gas-phase protolysis Pt(CH3)3Cp + HBr → Pt(CH3)3Br + CpH | ωB97X-D3(BJ) | newly formed Pt–Br bond distance in product 1: 2.46 Å | BO_Mayer(Pt–Br) of the new bond in product 1: 0.74 | Hirshfeld charge of Pt in the first product: 0.49 e | r_H–C (new bond in product 2): 1.11 Å | Mayer bond order of the second product's new hydrogen–carbon bond: 0.92
HZO (space group Pc), Y replacing Hf complexed with Ta replacing Hf, polar orthorhombic phase, Hf and Zr in alternate (001) planes, charge +1, spin 1/2, about C1 symmetry, nucleus: Zr with 7 O at 2.04 to 2.26 Å, 3.13 Å from the atom with the most spin | DD-PBE0 on HSE06 geometries (remark: a lower, rearranged state exists) | ⁹¹Zr quadrupole coupling constant C$_{Q}$: 21.6 MHz | net spin within the atom's Voronoi cell: -0.007 electrons
Al(hfac)I adsorbed on Al/Cu-terminated η2-CuAl(001) (axes b < c < a), hfac: hexafluoroacetylacetonate | rev-vdW-DF2 | longest oxygen-carbon bond length in the adsorbate: 1.46 Å | longest carbon-carbon bond length in the adsorbate: 1.52 Å | longest carbon-fluorine bond length in the adsorbate: 1.39 Å
amorphous 2:1:3 indium-gallium-zinc oxide, Zn atom (bonded to 4 O; 3.58 Å from the defect) at an O vacancy holding one H (charge +1; as H on metal; the missing O was bonded to 2 In and 2 Zn; nearest metals Zn at 1.8 Å, In at 2.0 Å, In at 2.5 Å, Zn at 2.7 Å and In at 3.5 Å) | DFT (r2SCAN) (remark: not checked against measurements; a learned potential made the glass; without the cell's charged background, about 0.2 eV higher per unit of positive charge; with the core hole its sign may differ) | initial-state Zn 1s core-level binding energy shift relative to the Zn average in the defect-free film: 0.62 eV | initial-state Zn 1s core-level binding energy shift relative to the same atom in the defect-free structure: 0.04 eV
zinc oxide, As replacing O, net spin 1 μB at charge +4 and 0 μB at charge +3 | hybrid DFT (HSE06) (remark: it has rearranged away from the named sites; one charge is never the lowest (negative U); the same atoms are lower as another defect; an unsure charge correction; such barriers missed their lab check, and real ones can be far lower) | Marcus-theory energy barrier to electron capture, initial charge +4: 0.37 eV | classical h⁺ capture barrier (CCD curve crossing, q$_{initial}$ = +3): 0.06 eV | Marcus barrier height for hole trapping at the defect with charge +3: 0.06 eV
beta-Ga2O3 (space group C2/m), In on Ga's site next to Li on Ga's site, charge -1, spin 1/2, on the Ga site with 4 O at a mean 1.84 Å and the Ga site with 6 O at a mean 2.00 Å, about C1 symmetry, nucleus: Li with 4 O at 1.83 to 2.00 Å, part of the defect, 2.0 Å from the atom with the most spin | PBEsol on HSE06 geometries | isotropic hyperfine constant a(⁷Li): -2.81 MHz | anisotropic ⁷Li hyperfine constant b (A∥ = a + 2b): 1.74 MHz | ⁷Li quadrupole coupling constant (QCC): -0.15 MHz | net spin within the atom's Voronoi cell: -0.003 electrons
gallium nitride, Mn replacing Ga complexed with F replacing N, charge +2, spin 2, about Cs symmetry | PBEsol on HSE06 geometries | summed spin population Σρ(F): 0.07 electrons | summed spin population Σρ(Ga): 0.13 electrons | summed spin population Σρ(Mn): 3.60 electrons | summed spin population Σρ(N): 0.20 electrons
amorphous gallium zinc oxide with an atomic Ga:Zn ratio of 2:1, Ga atom (bonded to 4 O; 3.96 Å from the defect) at an O vacancy (charge +2; the missing O was bonded to 2 Ga and 1 Zn; nearest metals Ga at 2.3 Å, Zn at 2.3 Å, Ga at 2.4 Å, Ga at 3.1 Å and Ga at 3.4 Å) | HSE06 on r2SCAN geometries (remark: such values missed their lab check; a learned potential made the glass) | gallium-71 quadrupolar coupling C_Q: -12.1 MHz